Simulation summary

Cleavage fracture on a (100) plane decorated with Cd_Mo substitutional defects in Mo (molybdenum) (Im-3m) (Cd coverage 2.52 atoms nm⁻² or 1 per 4 primitive 1×1 cells, no net cell charge, cleavage through a 1.58 Å interlayer gap) was studied in PBEsol on rescaled r2SCAN geometries (remark: not checked against measurements; may be of another magnetic state), where its energy per unit cross-sectional area to cleave into two relaxed surfaces equals 5.81 J/m².

Cleavage along the (100) plane of RuO2 (ruthenium dioxide) (P4_2/mnm) (rutile structure, cleaved between atomic layers 0.50 Å apart, both surfaces O-terminated) was studied in r2SCAN+rVV10 on r2SCAN geometries (remark: not checked against measurements), where its work of cleavage into two relaxed (1×1) surfaces equals 4.10 J/m².

Cleavage along the (110) plane of ZnTe (zinc telluride) (F-43m) (cleavage across an interplanar gap of 2.16 Å, exposing Zn and Te atoms on each side) was studied in DFT (r2SCAN) (remark: not checked against measurements), where its work of cleavage into two relaxed (1×1) surfaces equals 0.644 J/m², its ideal work of separation W_sep to create two unrelaxed surfaces equals 1.279 J/m², its maximum traction under rigid separation equals 8.78 GPa, its separation δ at maximum traction equals 0.6 angstrom and its unrelaxed work of separation per bond broken equals 1.06 eV.

Within r2SCAN+rVV10 on r2SCAN geometries, cleavage fracture on a (0001) plane decorated with Ta_Ru substitutional defects in Ru (ruthenium) (P6_3/mmc) (Ta coverage 3.95 atoms nm⁻² or 1 per 4 primitive 1×1 cells, no net cell charge, cleavage through a 2.13 Å interlayer gap) (remark: not checked against measurements) is found to have an energy per unit cross-sectional area to cleave into two relaxed surfaces of 6.49 J/m².

Within r2SCAN+rVV10 on r2SCAN geometries, cleavage along the (211) plane of CoAl (cobalt aluminide) (Pm-3m) (cleavage across an interplanar gap of 1.15 Å, exposing Co and Al atoms on each side) (remark: not checked against measurements) is found to have a work of cleavage into two relaxed (1×1) surfaces of 6.32 J/m².

Cleavage on the (101) plane of Bi2O2Se (I4/mmm) (anti-ThCr2Si2-type structure, cut between atomic planes 1.10 Å apart, with Bi outermost on both sides) was studied in DFT (r2SCAN) (remark: not checked against measurements), where its work of cleavage into two relaxed (1×1) surfaces equals 0.938 J/m², its ideal work of separation W_sep to create two unrelaxed surfaces equals 1.707 J/m², its maximum traction under rigid separation equals 10.3 GPa, its separation δ at maximum traction equals 0.6 angstrom and its unrelaxed work of separation per bond broken equals 0.30 eV.

Cleavage along the (0001) plane of Hf (hafnium) (P6_3/mmc) (cleaved between atomic layers spaced 2.52 Å apart) was studied in DFT (r2SCAN) (remark: not checked against measurements; r2SCAN probably overstates the clean faces' magnetism), where its work of cleavage into two relaxed (1×1) surfaces equals 3.86 J/m², its ideal work of separation W_sep to create two unrelaxed surfaces equals 4.05 J/m², its maximum traction under rigid separation equals 21.5 GPa, its separation δ at maximum traction equals 0.8 angstrom and its unrelaxed work of separation per bond broken equals 0.74 eV.

Within r2SCAN+rVV10 on r2SCAN geometries, cleavage along the (110) plane of SrF2 (strontium fluoride) (Fm-3m) (CaF2 prototype, layer spacing at the cut 2.05 Å, each side ending in a mixed Sr/F plane) (remark: not checked against measurements) is found to have a work of cleavage into two relaxed (1×1) surfaces of 1.495 J/m², an ideal work of separation W_sep to create two unrelaxed surfaces of 1.677 J/m² and a rigid-block cohesive strength estimated at the separation of maximum traction in r2SCAN of 10.9 GPa.

Cleavage along the (110) plane of PbTe (lead telluride) (Fm-3m) (cleavage across an interplanar gap of 2.31 Å, exposing Pb and Te atoms on each side) was studied in r2SCAN+rVV10 on r2SCAN geometries (remark: not checked against measurements; may depend on the slab's thickness), where its work of cleavage into two relaxed (1×1) surfaces equals 1.016 J/m².

Within RPBE on rescaled r2SCAN geometries, cleavage along the (001) plane of TiAl3 (titanium trialuminide) (I4/mmm) (D0₂₂-type, 2.14 Å plane spacing at the cut, a pure-Al and a mixed Ti-Al fracture face) (remark: not checked against measurements) is found to have a work of cleavage into two relaxed (1×1) surfaces of 3.36 J/m².